Relaxed structures from a DFT study of Rh on Al's site in InAl3As4 (P-43m)

They can include metastable forms and reference structures, such as a clean host or a free molecule. Learned potentials proposed many of the starting structures, and made any amorphous part.

A periodic cell (Al35As48In12Rh, charge -2, atomic moments summing to 1.4 μB), relaxed in r2SCAN:
96
Lattice="5.7807 11.5614 5.7807 5.7807 5.7807 -11.5614 -5.7807 11.5614 -5.7807" pbc="T T T"
In 0.063 17.405 -17.271
As 1.542 18.875 -15.74
Al 2.888 11.557 -14.444
Al 0.004 14.476 -14.445
Al 2.893 23.072 -14.405
As 1.505 15.856 -13.057
In 0.004 11.576 -11.57
Al 2.883 14.452 -11.576
In -0.059 17.406 -11.623
Al 2.907 20.25 -11.567
In 5.779 23.137 -11.555
In 5.725 11.511 -11.512
As 4.161 10.052 -10.073
As 1.486 13.099 -10.056
As 4.288 15.823 -10.064
As -1.508 15.852 -10.062
As 1.51 18.835 -10.075
As 7.29 13.025 -10.044
As 7.299 18.833 -10.04
As 4.29 21.619 -10.046
As 7.293 24.637 -10.047
Rh 5.777 8.785 -8.775
Al 2.855 11.547 -8.709
Al 5.784 14.419 -8.674
Al -0.02 14.462 -8.685
Al 2.882 17.324 -8.692
Al 0.001 20.218 -8.697
Al 5.777 20.234 -8.678
Al 2.892 23.124 -8.674
Al 2.914 5.806 -8.627
Al 8.691 17.329 -8.644
As 4.322 7.373 -7.387
As 1.499 10.043 -7.286
As 7.322 9.971 -7.31
As 4.274 13.031 -7.301
As -1.503 13.066 -7.297
As 1.51 15.822 -7.29
As 7.282 15.822 -7.282
As 4.264 18.838 -7.304
As 10.055 18.841 -7.256
As 1.498 21.612 -7.293
As 7.259 21.616 -7.309
As 4.264 24.643 -7.289
Al 2.883 2.894 -5.765
In 0.002 5.776 -5.769
Al 2.918 8.617 -5.824
Al -2.883 8.667 -5.782
In -0.002 11.549 -5.792
In 5.841 11.5 -5.845
Al 2.902 14.417 -5.797
Al 8.685 14.458 -5.759
In 0.007 17.334 -5.783
In 5.776 17.34 -5.782
Al 2.893 20.227 -5.79
Al 8.636 20.254 -5.78
Al -2.895 14.396 -5.736
As 1.527 7.266 -4.264
As -1.475 10.024 -4.28
As 4.286 10.045 -4.309
As 1.514 13.049 -4.276
As 7.278 13.058 -4.282
As -1.486 15.829 -4.276
As 4.272 15.816 -4.286
As 10.064 15.86 -4.273
As 1.516 18.843 -4.275
As 7.279 18.835 -4.272
As 4.279 21.615 -4.289
Al 0 2.88 -2.856
Al 2.874 5.741 -2.868
Al 0.013 8.637 -2.896
Al -2.869 11.545 -2.916
Al 2.9 11.521 -2.908
Al 0.007 14.437 -2.89
Al 5.785 14.436 -2.89
Al 2.894 17.32 -2.892
Al 0.018 20.234 -2.878
Al 5.784 20.223 -2.894
Al 2.896 23.105 -2.884
As 1.499 4.256 -1.461
As -1.5 7.281 -1.507
As 4.275 7.276 -1.513
As 1.516 10.027 -1.501
As -1.492 13.056 -1.506
As 4.26 13.055 -1.517
As 1.506 15.831 -1.495
As 7.276 15.829 -1.503
As 4.269 18.835 -1.511
As -1.503 18.863 -1.51
As 1.502 21.623 -1.492
Al 2.886 8.634 0.016
In 0.017 11.555 -0.005
In 5.776 11.56 0.002
Al 2.893 14.441 0.011
As 4.278 10.041 1.508
As 7.284 13.059 1.52
As 4.278 15.827 1.516

A periodic cell (Al35As48In12Rh, charge -1, atomic moments summing to 2.1 μB), relaxed in r2SCAN:
96
Lattice="5.7807 11.5614 5.7807 5.7807 5.7807 -11.5614 -5.7807 11.5614 -5.7807" pbc="T T T"
As 1.518 18.864 -15.817
Al 0.001 14.458 -14.449
Al 2.884 23.103 -14.434
As 4.267 13.068 -13.069
As 1.497 15.848 -13.063
As 4.264 18.851 -13.075
In 0.007 11.57 -11.566
Al 2.882 14.454 -11.567
In -0.035 17.373 -11.586
Al 2.88 20.248 -11.57
In 5.773 23.133 -11.559
Al 2.902 8.686 -11.544
In 5.749 11.542 -11.535
As 1.51 13.07 -10.052
As 7.287 13.056 -10.052
As -1.505 15.836 -10.053
As 4.28 15.833 -10.062
As 1.506 18.844 -10.061
As 4.28 21.615 -10.056
As 4.281 10.028 -10.031
As 7.29 18.843 -10.046
Al 2.894 5.775 -8.65
Al 0.008 8.667 -8.67
Rh 5.782 8.656 -8.667
Al 2.9 11.54 -8.687
Al 0 14.449 -8.677
Al 5.782 14.442 -8.671
Al 2.886 17.333 -8.679
Al 8.677 17.333 -8.662
Al 5.783 20.237 -8.67
Al 2.893 23.117 -8.672
Al 8.67 23.116 -8.667
As 4.255 7.304 -7.307
As 7.286 10.032 -7.306
As 1.507 10.052 -7.283
As -1.503 13.068 -7.299
As 4.272 13.06 -7.292
As 1.505 15.832 -7.285
As 7.283 15.832 -7.28
As 4.27 18.846 -7.297
As 10.051 18.848 -7.282
As 1.502 21.616 -7.285
As 7.284 21.612 -7.284
As 4.268 24.635 -7.289
Al 2.888 2.888 -5.771
In 0.002 5.786 -5.775
Al 2.894 8.649 -5.784
Al -2.887 8.669 -5.78
In 5.811 11.543 -5.807
In -5.753 11.591 -5.758
In 0 11.561 -5.788
Al -2.896 14.432 -5.773
Al 2.895 14.441 -5.784
Al 8.679 14.455 -5.769
In -0.004 17.342 -5.781
In 5.786 17.352 -5.778
Al 2.893 20.228 -5.783
As 1.506 7.282 -4.258
As -1.495 10.049 -4.279
As 4.282 10.055 -4.289
As 1.509 13.063 -4.272
As 7.289 13.068 -4.269
As -1.503 15.834 -4.279
As 4.279 15.833 -4.28
As 10.065 15.848 -4.276
As 1.511 18.845 -4.273
As 7.294 18.845 -4.269
As 4.284 21.614 -4.285
Al 0 2.886 -2.879
Al 2.882 5.763 -2.882
Al -0.004 8.662 -2.886
Al 5.781 8.666 -2.899
Al 2.892 11.542 -2.896
Al -2.898 11.56 -2.91
Al -0.003 14.447 -2.891
Al 5.779 14.443 -2.888
Al 2.89 17.329 -2.889
Al 0.007 20.232 -2.887
Al 2.898 23.109 -2.888
As 1.496 4.273 -1.489
As 4.268 7.287 -1.513
As 1.5 10.051 -1.501
As 4.262 13.065 -1.512
As 1.499 15.836 -1.497
As 7.273 15.825 -1.498
As 4.271 18.845 -1.512
As -1.51 18.858 -1.513
As 1.506 21.615 -1.504
Al 2.884 8.66 0.005
In -0.006 11.573 -0.005
In 5.779 11.566 -0.001
Al 2.888 14.447 0.006
As 4.279 10.052 1.502
As 7.289 13.06 1.515
As 4.277 15.834 1.506
As 1.51 18.85 1.51

A periodic cell (Al35As48In12Rh, charge +1, atomic moments summing to 0.7 μB), relaxed in r2SCAN:
96
Lattice="5.7807 11.5614 5.7807 5.7807 5.7807 -11.5614 -5.7807 11.5614 -5.7807" pbc="T T T"
As 1.522 18.912 -15.757
Al 2.887 11.558 -14.443
Al -0.002 14.464 -14.446
Al 2.918 17.342 -14.406
As 1.501 15.844 -13.053
As 4.268 24.631 -13.063
As 4.279 13.051 -13.049
In -0.016 11.587 -11.562
Al 2.897 14.458 -11.552
In 0.004 17.399 -11.593
In 5.765 5.842 -11.521
In 5.792 11.545 -11.525
Al 2.936 20.207 -11.543
As 1.5 13.079 -10.051
As 4.291 15.846 -10.063
As -1.509 15.87 -10.08
As 1.511 18.857 -10.055
As 4.29 21.632 -10.056
As 4.253 9.985 -10.002
As 7.293 24.646 -10.036
Rh 5.783 8.689 -8.676
Al -2.903 11.575 -8.666
Al -0.003 14.486 -8.672
Al 5.786 14.457 -8.673
Al 2.899 17.341 -8.678
Al 8.671 17.343 -8.664
Al 0.009 20.244 -8.671
Al 5.783 20.238 -8.668
Al 2.892 23.119 -8.672
Al 2.864 11.572 -8.649
As 4.271 7.357 -7.359
As 7.31 9.973 -7.331
As 1.475 10.073 -7.288
As -1.521 13.086 -7.283
As 4.275 13.072 -7.3
As 7.28 15.847 -7.283
As 1.512 15.85 -7.285
As 4.257 18.869 -7.298
As 10.049 18.869 -7.285
As 1.503 21.629 -7.282
As 7.269 21.636 -7.278
As 4.259 24.651 -7.296
Al 2.883 2.904 -5.784
Al -2.899 8.686 -5.765
Al 2.873 8.724 -5.785
In 5.774 11.538 -5.825
In -0.006 11.593 -5.771
Al -2.872 14.507 -5.776
Al 2.895 14.457 -5.782
Al 8.663 14.455 -5.786
In 0.024 17.378 -5.786
In 5.756 17.352 -5.8
Al 2.887 20.249 -5.774
Al 8.627 20.216 -5.789
As 1.512 7.286 -4.295
As -1.502 10.069 -4.274
As 4.289 10.063 -4.285
As 7.288 13.047 -4.297
As 1.523 13.074 -4.274
As 4.274 15.845 -4.282
As 10.056 15.846 -4.282
As -1.466 15.851 -4.281
As 1.514 18.871 -4.254
As 7.251 18.859 -4.278
As 4.266 21.643 -4.274
Al -0.002 2.905 -2.89
Al 2.895 5.797 -2.892
Al 0.012 8.675 -2.885
Al 2.899 11.563 -2.891
Al 5.778 14.45 -2.911
Al 0.028 14.46 -2.887
Al -2.865 17.338 -2.918
Al 2.89 17.344 -2.886
Al 8.644 17.347 -2.933
Al 5.752 20.245 -2.889
Al -0.005 20.253 -2.877
As 1.499 4.291 -1.499
As 4.278 7.3 -1.514
As 1.519 10.054 -1.503
As -1.472 13.076 -1.503
As 4.274 13.081 -1.513
As 1.511 15.849 -1.495
As 7.281 15.85 -1.514
As 4.253 18.867 -1.504
As 1.493 21.656 -1.469
Al 2.902 8.674 0.002
In 0.03 11.566 0.009
In 5.779 11.576 -0.001
Al 2.895 14.459 0.003
In 0.011 17.361 0.006
In 5.761 17.353 -0.009
As 1.514 7.287 1.514
As 4.278 10.069 1.509
As 1.519 13.08 1.518
As 7.283 13.084 1.51
As 4.274 15.847 1.507

A periodic cell (Al17As24In6Rh, charge +2), relaxed in HSE06:
48
Lattice="-5.7807 -5.7807 5.7807 -5.7807 5.7807 5.7807 -5.7807 0 -11.5614" pbc="T T T"
As -7.262 1.561 -7.335
Al -8.67 -2.819 -5.793
In -11.537 -0.001 -5.784
In -5.715 0.014 -5.794
Al -8.678 2.958 -5.765
As -7.272 -1.479 -4.297
As -10.057 1.519 -4.299
As -10.1 -4.203 -4.208
As -13.027 -1.567 -4.203
Al -8.658 0.029 -2.958
Rh -11.57 -2.892 -2.876
Al -2.891 -0.016 -2.893
Al -11.565 2.895 -2.891
Al -5.788 2.889 -2.868
Al -14.463 0.023 -2.823
As -10.091 -1.567 -1.576
As -7.251 -4.27 -1.507
As -15.855 -1.479 -1.481
As -4.271 -1.518 -1.513
As -13.075 1.525 -1.48
As -7.304 1.486 -1.509
As -10.049 4.256 -1.507
Al -8.655 -2.954 0.008
In -11.591 -0.003 -0.004
In -5.788 -0.024 -0.02
In -0.064 0.019 0.012
Al -8.661 2.877 0.005
As -10.059 -4.265 1.526
As -13.073 -1.479 1.526
As -7.302 -1.516 1.486
As -10.041 1.473 1.486
As -4.313 1.51 1.504
As -7.286 4.264 1.51
Al -2.901 0.007 2.822
Al -5.776 -2.896 2.864
Al -8.671 -0.024 2.888
Al -11.542 2.885 2.863
Al -5.803 2.886 2.916
Al -14.448 0.01 2.96
As -7.287 -4.265 4.254
As -10.039 -1.517 4.289
As -4.277 -1.483 4.258
As -7.304 1.475 4.293
Al -8.686 -2.952 5.773
In -11.552 -0.024 5.792
Al -8.683 2.875 5.778
As -10.04 1.481 7.289
As -7.295 4.261 7.286

A periodic cell (Al17As24In6Rh), relaxed in HSE06:
48
Lattice="-5.7807 -5.7807 5.7807 -5.7807 5.7807 5.7807 -5.7807 0 -11.5614" pbc="T T T"
As -7.304 -1.464 -10.025
As -10.071 -1.512 -7.252
As -7.428 1.624 -7.323
In -5.772 0.12 -5.901
Al -8.578 -2.863 -5.814
In -11.569 -5.658 -5.664
In -11.603 -0.106 -5.674
Al -8.768 2.921 -5.743
As -7.208 -1.448 -4.346
As -10.094 1.483 -4.259
As -9.916 -4.158 -4.229
As -13.103 -1.618 -4.11
Rh -11.567 -3.029 -2.893
Al -8.638 -0.012 -2.946
Al -2.891 0.005 -2.891
Al -11.565 2.905 -2.892
Al -14.49 -0.007 -2.834
As -10.027 -1.63 -1.673
As -7.217 -4.273 -1.52
As -4.268 -1.512 -1.508
As -13.031 1.485 -1.519
As -7.297 1.509 -1.536
As -10.041 4.311 -1.538
In -11.52 -0.108 -0.111
Al -8.639 -2.912 -0.047
In -5.81 -0.01 -0.021
Al -8.678 2.899 -0.02
As -10.056 1.455 1.442
As -10.034 -4.261 1.477
As -13.052 -1.511 1.472
As -7.302 -1.517 1.498
As -4.348 1.505 1.518
As -7.291 4.271 1.51
Al -11.523 2.894 2.835
Al -11.549 -2.894 2.869
Al -5.798 -2.892 2.911
Al -14.379 0.016 2.881
Al -8.674 -0.002 2.89
Al -2.963 0.02 2.902
Al -5.822 2.891 2.946
As -7.312 -4.261 4.304
As -10.042 -1.521 4.282
As -7.291 1.453 4.339
As -4.359 4.332 4.344
Al -8.704 -2.91 5.831
In -11.533 -0.01 5.795
Al -8.666 2.898 5.805
As -10.052 1.509 7.317

A periodic cell (Al17As24In6Rh, charge -1, net moment 3 μB), relaxed in HSE06:
48
Lattice="-5.7807 -5.7807 5.7807 -5.7807 5.7807 5.7807 -5.7807 0 -11.5614" pbc="T T T"
As -7.296 -1.485 -10.042
Al -8.682 0.011 -8.633
As -10.07 -1.507 -7.259
As -7.306 1.52 -7.285
In -11.54 -5.762 -5.754
Al -8.681 -2.907 -5.758
In -5.817 0.016 -5.79
Al -8.682 2.873 -5.78
In -11.589 -0.011 -5.749
As -10.059 -4.256 -4.251
As -13.085 -1.506 -4.253
As -7.299 -1.498 -4.258
As -10.072 1.511 -4.26
Rh -11.575 -2.884 -2.877
Al -5.8 -2.88 -2.875
Al -8.686 0.009 -2.865
Al -2.9 0.018 -2.881
Al -11.573 2.896 -2.881
As -7.301 -4.27 -1.492
As -10.054 -1.509 -1.51
As -4.285 -1.492 -1.493
As -13.072 1.512 -1.5
As -7.288 1.531 -1.502
As -10.063 4.293 -1.501
Al -8.684 -2.859 0.003
In -11.55 -0.011 -0.018
In -5.798 0.013 0.011
Al -8.686 2.906 0.006
As -10.062 -4.272 1.499
As -13.071 -1.505 1.497
As -7.295 -1.494 1.53
As -10.075 1.523 1.515
As -4.28 1.51 1.512
As -7.293 4.29 1.512
Al -11.564 -2.878 2.879
Al -5.798 -2.879 2.921
Al -14.46 0.012 2.871
Al -8.68 0.027 2.899
Al -5.782 2.901 2.894
As -7.3 -4.272 4.3
As -10.063 -1.496 4.269
As -7.287 1.524 4.286
Al -8.675 -2.859 5.799
In -11.561 0.012 5.784
Al -8.675 2.906 5.797
As -10.074 1.529 7.302
Al -8.674 0.008 8.664
As -10.061 -1.499 10.058

A periodic cell (Al17As24In6Rh, charge -2, net moment 2 μB), relaxed in HSE06:
48
Lattice="-5.7807 -5.7807 5.7807 -5.7807 5.7807 5.7807 -5.7807 0 -11.5614" pbc="T T T"
As -7.291 -1.467 -10.035
Al -8.704 0.008 -8.604
As -7.371 1.543 -7.285
As -10.074 -1.532 -7.244
Al -8.625 -2.932 -5.783
In -5.833 0.052 -5.841
Al -8.719 2.847 -5.776
In -11.508 -5.729 -5.725
In -11.614 -0.065 -5.708
As -9.969 -4.243 -4.276
As -7.264 -1.496 -4.282
As -13.072 -1.562 -4.192
As -10.083 1.483 -4.248
Rh -11.565 -3.011 -2.899
Al -5.783 -2.887 -2.897
Al -8.675 -0.022 -2.863
Al -2.892 0.017 -2.89
Al -11.565 2.887 -2.891
As -10.056 -1.571 -1.592
As -7.279 -4.276 -1.507
As -4.276 -1.498 -1.499
As -13.042 1.483 -1.53
As -7.279 1.533 -1.52
As -10.053 4.309 -1.527
In -11.507 -0.067 -0.076
Al -8.68 -2.841 -0.038
In -5.799 0.012 0.004
Al -8.687 2.91 -0.015
As -10.039 -4.278 1.47
As -13.051 -1.531 1.464
As -7.29 -1.503 1.525
As -10.071 1.508 1.487
As -4.285 1.504 1.509
As -7.287 4.285 1.501
Al -14.419 0.005 2.826
Al -11.547 -2.89 2.851
Al -5.802 -2.889 2.93
Al -8.674 0.031 2.891
Al -5.783 2.893 2.898
As -7.308 -4.277 4.313
As -10.055 -1.505 4.256
As -7.276 1.508 4.295
As -4.298 4.281 4.281
Al -8.667 -2.84 5.822
In -11.545 0.011 5.775
Al -8.658 2.91 5.8
As -10.071 1.533 7.302
Al -8.672 -0.018 8.644

A periodic cell (Al17As24In6Rh, charge -3, net moment 1 μB), relaxed in HSE06:
48
Lattice="-5.7807 -5.7807 5.7807 -5.7807 5.7807 5.7807 -5.7807 0 -11.5614" pbc="T T T"
As -7.277 -1.454 -10.033
Al -8.65 0.061 -8.587
As -10.024 -1.518 -7.253
As -7.279 1.612 -7.312
Al -8.651 -2.978 -5.765
In -5.884 0.052 -5.817
Al -8.702 2.801 -5.784
In -11.467 -5.726 -5.731
In -11.611 -0.088 -5.725
As -7.295 -1.523 -4.259
As -10.072 -4.165 -4.234
As -10.091 1.459 -4.237
Al -5.8 -2.88 -2.869
Rh -11.571 -2.848 -2.886
Al -2.899 0.02 -2.883
Al -11.568 2.875 -2.885
Al -8.716 -0.064 -2.826
As -7.309 -4.261 -1.484
As -10.036 -1.607 -1.496
As -4.284 -1.487 -1.48
As -13.042 1.461 -1.531
As -7.304 1.533 -1.516
As -10.077 4.325 -1.514
In -11.516 -0.089 -0.051
Al -8.665 -2.831 0.044
In -5.807 0.031 0.018
Al -8.706 2.922 -0.013
As -10.069 -4.285 1.497
As -13.109 -1.516 1.48
As -10.09 1.53 1.501
As -4.267 1.52 1.499
As -7.292 4.295 1.497
As -7.263 -1.481 1.579
Al -11.591 -2.873 2.845
Al -14.485 0.059 2.818
Al -5.766 -2.876 2.95
Al -8.678 0.064 2.899
Al -5.776 2.902 2.885
As -10.092 -1.483 4.219
As -7.288 -4.287 4.298
As -7.266 1.531 4.294
As -4.278 4.26 4.272
Al -8.688 -2.832 5.753
In -11.55 0.029 5.773
Al -8.65 2.922 5.811
As -7.314 -1.601 7.284
As -10.054 1.53 7.309
Al -8.637 -0.063 8.617

A periodic cell (Al17As24In6Rh, charge +1, net moment 1 μB), relaxed in HSE06:
48
Lattice="-5.7807 -5.7807 5.7807 -5.7807 5.7807 5.7807 -5.7807 0 -11.5614" pbc="T T T"
As -10.066 -1.506 -7.272
As -7.347 1.595 -7.341
In -5.743 0.068 -5.858
Al -8.621 -2.846 -5.798
Al -8.723 2.933 -5.756
In -11.601 -5.715 -5.709
In -11.573 -0.058 -5.729
As -7.234 -1.459 -4.325
As -10.08 1.498 -4.275
As -10.008 -4.184 -4.215
As -13.094 -1.586 -4.168
Al -8.638 0.014 -2.953
Rh -11.563 -2.922 -2.885
Al -2.889 -0.004 -2.888
Al -11.566 2.904 -2.888
Al -5.775 2.883 -2.896
Al -14.491 0.012 -2.832
As -10.032 -1.587 -1.607
As -7.227 -4.281 -1.508
As -4.27 -1.518 -1.516
As -13.056 1.5 -1.505
As -7.295 1.5 -1.522
As -10.038 4.286 -1.524
In -11.556 -0.055 -0.057
Al -8.633 -2.937 -0.013
In -5.796 -0.018 -0.024
Al -8.67 2.886 -0.008
As -10.045 -4.27 1.494
As -13.061 -1.5 1.496
As -7.295 -1.511 1.49
As -1.525 -1.494 1.525
As -10.046 1.462 1.467
As -4.334 1.502 1.514
As -7.294 4.265 1.513
Al -11.535 2.886 2.849
Al -5.794 -2.894 2.892
Al -14.406 0.012 2.917
Al -8.671 -0.018 2.891
Al -2.939 0.008 2.867
Al -5.812 2.891 2.931
As -7.301 -4.262 4.29
As -10.053 -1.515 4.283
As -7.298 1.465 4.314
As -4.327 4.316 4.328
Al -8.714 -2.93 5.797
In -11.542 -0.019 5.803
Al -8.675 2.888 5.79
As -10.051 1.506 7.303

A periodic cell (Al17As24In6Rh, charge -4), relaxed in HSE06:
48
Lattice="-5.7807 -5.7807 5.7807 -5.7807 5.7807 5.7807 -5.7807 0 -11.5614" pbc="T T T"
As -7.283 -1.46 -10.033
Al -8.664 0.019 -8.554
As -7.257 1.574 -7.353
As -10.07 -1.539 -7.224
In -5.919 0.026 -5.811
Al -8.662 2.787 -5.825
Al -8.7 -2.992 -5.717
As -10.083 1.486 -4.254
As -10.1 -4.212 -4.194
As -13.036 -1.585 -4.194
As -7.333 -1.528 -4.222
Rh -11.565 -2.9 -2.879
Al -5.825 -2.877 -2.853
Al -2.902 0.036 -2.881
Al -11.57 2.869 -2.88
Al -8.73 -0.02 -2.803
As -10.093 -1.579 -1.563
As -7.337 -4.269 -1.492
As -4.295 -1.473 -1.483
As -13.061 1.488 -1.511
As -7.282 1.564 -1.501
As -10.079 4.322 -1.506
In -11.5 -0.058 -0.062
Al -8.718 -2.799 -0.009
In -17.224 0.022 0.046
In -5.804 0.046 0.031
Al -8.708 2.933 -0.001
As -10.071 -4.29 1.475
As -13.069 -1.539 1.458
As -4.245 1.513 1.512
As -10.097 1.555 1.527
As -7.29 4.306 1.503
As -7.291 -1.473 1.564
Al -11.558 -2.866 2.846
Al -14.478 0.016 2.79
Al -8.681 0.081 2.904
Al -5.758 2.905 2.874
Al -5.804 -2.869 2.956
As -10.071 -1.475 4.243
As -7.292 -4.291 4.325
As -7.265 1.56 4.277
Al -8.638 -2.799 5.812
In -11.561 0.044 5.769
Al -8.657 2.934 5.803
In -5.86 -0.061 5.856
As -10.081 1.561 7.301
Al -8.629 -0.023 8.597
As -10.028 -1.529 10.023

A periodic cell (Al17As24In6Rh), relaxed in HSE06:
48
Lattice="-5.7807 -5.7807 5.7807 -5.7807 5.7807 5.7807 -5.7807 0 -11.5614" pbc="T T T"
As -7.282 -1.476 -10.043
Al -8.66 0.059 -8.677
As -10.024 -1.484 -7.294
As -7.313 1.618 -7.274
In -11.56 -5.723 -5.75
Al -8.619 -2.876 -5.824
In -11.572 -0.063 -5.755
In -5.781 0.057 -5.817
Al -8.725 2.907 -5.734
As -10.036 -4.161 -4.285
As -7.26 -1.49 -4.301
As -10.083 1.471 -4.257
Rh -11.565 -2.893 -2.887
Al -14.439 -0.047 -2.884
Al -8.687 -0.046 -2.898
Al -2.891 -0.01 -2.891
Al -11.565 2.892 -2.891
Al -5.813 2.889 -2.903
As -7.264 -4.266 -1.492
As -10.036 -1.616 -1.498
As -4.27 -1.515 -1.499
As -13.044 1.473 -1.523
As -7.315 1.489 -1.522
As -10.061 4.302 -1.521
Al -8.634 -2.914 0.046
In -11.551 -0.061 -0.029
In -5.796 -0.007 -0.011
Al -8.684 2.894 -0.016
As -10.059 -4.277 1.521
As -13.101 -1.48 1.516
As -7.269 -1.506 1.53
As -10.06 1.486 1.481
As -4.301 1.513 1.493
As -7.291 4.266 1.499
Al -5.754 -2.89 2.901
Al -8.673 0.003 2.89
Al -14.465 0.061 2.895
Al -11.55 2.889 2.876
Al -5.796 2.887 2.905
As -10.077 -1.509 4.249
As -7.287 -4.274 4.261
As -7.285 1.484 4.302
As -4.303 4.288 4.301
Al -8.712 -2.913 5.738
In -11.547 -0.007 5.787
Al -8.661 2.893 5.8
As -7.31 -1.616 7.282
As -10.032 1.489 7.303

A periodic cell (Al17As24In6Rh, charge -2), relaxed in HSE06:
48
Lattice="-5.7807 -5.7807 5.7807 -5.7807 5.7807 5.7807 -5.7807 0 -11.5614" pbc="T T T"
As -7.274 -1.433 -10.022
Al -8.629 0.127 -8.608
As -9.982 -1.481 -7.274
As -7.289 1.727 -7.289
Al -8.606 -2.944 -5.809
In -5.867 0.109 -5.838
In -11.492 -5.67 -5.705
In -11.603 -0.128 -5.721
Al -8.753 2.836 -5.732
As -10.07 -4.051 -4.251
As -7.264 -1.499 -4.294
As -10.111 1.428 -4.217
Al -5.786 -2.879 -2.885
Rh -11.573 -2.732 -2.881
Al -2.9 0 -2.88
Al -11.571 2.885 -2.881
Al -5.856 2.905 -2.931
Al -8.72 -0.11 -2.841
As -7.284 -4.255 -1.472
As -4.277 -1.504 -1.476
As -13.029 1.431 -1.544
As -7.338 1.502 -1.523
As -10.087 4.347 -1.52
As -9.986 -1.677 -1.425
In -11.533 -0.125 -0.045
In -5.813 0.019 0.005
Al -8.717 2.919 -0.023
Al -8.607 -2.883 0.117
As -10.077 -4.284 1.529
As -13.158 -1.478 1.51
As -10.09 1.504 1.481
As -4.298 1.527 1.493
As -7.302 4.279 1.497
As -7.237 -1.479 1.597
Al -14.513 0.126 2.846
Al -5.728 -2.876 2.949
Al -8.681 0.051 2.901
Al -5.796 2.901 2.908
As -10.124 -1.483 4.204
As -7.284 -4.284 4.273
As -7.271 1.502 4.321
As -4.314 4.281 4.315
Al -8.755 -2.884 5.686
In -11.547 0.018 5.791
Al -8.644 2.918 5.826
As -7.375 -1.674 7.223
As -10.025 1.502 7.323
Al -8.642 -0.109 8.64

A periodic cell (Al17As24In6Rh, charge -2), relaxed in HSE06:
48
Lattice="-5.7807 -5.7807 5.7807 -5.7807 5.7807 5.7807 -5.7807 0 -11.5614" pbc="T T T"
As -7.281 -1.456 -10.032
Al -8.659 0.068 -8.613
As -10.018 -1.504 -7.251
As -7.265 1.627 -7.338
Al -8.654 -2.954 -5.752
In -5.855 0.07 -5.834
Al -8.708 2.826 -5.787
In -11.502 -5.708 -5.712
In -11.608 -0.086 -5.727
As -7.262 -1.502 -4.282
As -10.098 -4.151 -4.2
As -10.091 1.456 -4.246
Al -5.785 -2.881 -2.876
Rh -11.574 -2.68 -2.88
Al -2.901 0.007 -2.88
Al -11.572 2.883 -2.881
Al -5.828 2.905 -2.93
Al -8.687 -0.056 -2.848
As -7.281 -4.269 -1.474
As -4.279 -1.496 -1.477
As -13.052 1.459 -1.514
As -7.302 1.519 -1.507
As -10.078 4.32 -1.511
As -9.964 -1.585 -1.437
In -11.529 -0.086 -0.042
In -5.809 0.014 0.009
Al -8.705 2.913 -0.014
Al -8.619 -2.872 0.084
As -10.074 -4.288 1.509
As -13.122 -1.499 1.486
As -10.087 1.511 1.491
As -4.3 1.513 1.496
As -7.3 4.289 1.497
As -7.249 -1.479 1.579
Al -5.756 -2.877 2.948
Al -8.681 0.047 2.9
Al -14.483 0.069 2.853
Al -5.798 2.9 2.897
As -10.11 -1.483 4.22
As -7.289 -4.287 4.293
As -7.276 1.512 4.31
As -4.316 4.276 4.301
Al -8.741 -2.871 5.719
In -11.549 0.013 5.787
Al -8.656 2.913 5.817
As -7.395 -1.58 7.235
As -10.06 1.518 7.309
Al -8.674 -0.055 8.648

A periodic cell (Al17As24In6Rh, charge -1, net moment 1 μB), relaxed in HSE06:
48
Lattice="-5.7807 -5.7807 5.7807 -5.7807 5.7807 5.7807 -5.7807 0 -11.5614" pbc="T T T"
As -7.282 -1.436 -10.033
Al -8.686 0.082 -8.638
As -10.035 -1.486 -7.286
As -7.426 1.659 -7.213
Al -8.549 -2.876 -5.879
In -5.815 0.111 -5.846
In -11.528 -5.671 -5.723
In -11.607 -0.106 -5.711
Al -8.794 2.906 -5.681
As -9.917 -4.127 -4.35
As -7.243 -1.475 -4.315
As -13.033 -1.681 -4.197
As -10.116 1.452 -4.221
Rh -11.564 -3.156 -2.895
Al -14.416 -0.083 -2.903
Al -8.71 -0.086 -2.879
Al -2.892 0.004 -2.889
Al -11.565 2.909 -2.891
Al -5.806 2.891 -2.91
As -10.094 -1.686 -1.585
As -13.007 1.451 -1.556
As -7.258 -4.255 -1.489
As -4.272 -1.506 -1.496
As -7.326 1.493 -1.535
As -10.062 4.342 -1.53
In -11.512 -0.107 -0.071
Al -8.663 -2.872 0.004
In -5.808 0.007 -0.01
Al -8.693 2.911 -0.028
As -10.049 -4.266 1.507
As -13.089 -1.484 1.506
As -7.276 -1.505 1.526
As -10.067 1.488 1.465
As -4.31 1.523 1.492
As -7.292 4.276 1.499
Al -5.76 -2.89 2.909
Al -8.675 0.017 2.89
Al -14.438 0.081 2.859
Al -11.55 2.896 2.868
Al -5.799 2.893 2.916
As -7.298 -4.263 4.276
As -10.068 -1.509 4.257
As -7.28 1.482 4.318
As -4.321 4.302 4.313
Al -8.684 -2.873 5.782
In -11.538 0.006 5.787
Al -8.651 2.91 5.811
As -10.022 1.492 7.314
